Formula  Symmetry  Case  Theory  Remark  Result
Ru (ruthenium metal)  P6_3/mmc  N-P pair (interstitial N and P on Ru's site), 96 atoms in the defect-free supercell  RPBE on rescaled r²SCAN geometries  not checked against measurements; the interaction reaches far, so further shells and periodic images may matter  binding energy (of the most stable configuration found, positive if they attract) 1.082 eV
Cu  Fm-3m  Ir-O pair (Ir on Cu's site and interstitial O), 108-site supercell, 3.16 Å apart, sharing 3 host neighbours, O beside 6 Cu  RPBE on rescaled r²SCAN geometries  not checked against measurements  binding energy (positive if they attract) -0.116 eV